Computed values

N12 predicts that LaIrGa3 (space group I4mm) has an average volume per atom of 19 Å³/atom.
DFT (PBEsol) gives Sc2AlIn (space group Fm-3m) (at the lattice parameters of Sc2ZnIn) a softest optical mode frequency at q = 0 (negative if unstable) of 179.1 cm⁻¹.
MACE-MPA-0 (machine-learned potential) gives MgAlAsO (space group Pca2_1) an average volume per atom of 17 Å³/atom.
DFT (PBEsol) predicts that CsScTe2 (space group P6_3/mmc) has a softest optical mode frequency at q = 0 (negative if unstable) of 31.87 cm⁻¹.
TASK predicts that LiTiRhSi (space group F-43m) has an effective mass of electrons of 0.73 m₀.
evGW0@PBEsol gives LiZn2GaO4 (space group I-42m) (at the lattice parameters of LiZn2AlO4) a theoretical energy band gap of 4.1 eV.
PET-MAD-S 1.6+D3(BJ) (machine-learned potential) predicts that Cd5Hg3S8 (space group P3m1) (-2% equibiaxial strain in (0001)) has a softest optical mode frequency at q = 0 (negative if unstable) of 14.17 cm⁻¹.
DFT (PBEsol) predicts that Sr2In2O2Te3 (space group C2/m) has a theoretical energy band gap of 0.5 eV.
HSE06 hybrid DFT predicts that Ti4RhPd (space group P4/mmm) has an average volume per atom of 15 Å³/atom.
SOGGA11 gives V3B4 (space group Immm) (uniaxial strain ε = +1% along [100]) a mean density of states in a window of roughly ±0.2 eV centred on EF of 0.471 states/eV per atom, a strain energy of 1.354 meV atom⁻¹ and a stress along the uniaxial loading direction (positive for tension) of 5.169 GPa.
mBEEF gives Mo2CuRh (space group Pmm2) (remark: doubtful: it includes the strain energy of another functional's geometry) a formation energy from the elements of 0.0 eV atom⁻¹.
DFT (PBEsol) gives Ga2Al5N7 (space group R3m) (remark: without LO-TO splitting) a maximum zone-center phonon frequency (no LO-TO splitting) of 848 cm⁻¹.
SCAN+rVV10 predicts that NaLiBaSnO4 (space group I-4) has a formation energy from the elements of -2.2 eV atom⁻¹.
r2SCAN meta-GGA gives RbCd2BO3BrCl (space group R3) an average volume per atom of 26 Å³/atom.
r2SCAN meta-GGA predicts that Sc2Al2AsS3 (space group Imm2) has a calculated density of 3.575 g/cm³, a mean distance to the closest neighbouring atom of 2.567 angstrom, an a-axis lattice constant of 5.181 angstrom, a cell parameter along the b axis of 5.323 angstrom, a lattice parameter c of 10.61 angstrom and a mean bond length at the Sc site for 6-fold coordination of 2.649 angstrom.
r²SCAN-L predicts that MnZnSi (space group P4/nmm) (remark: not the ground state) has a magnetization M of 0.6 μ_B/atom.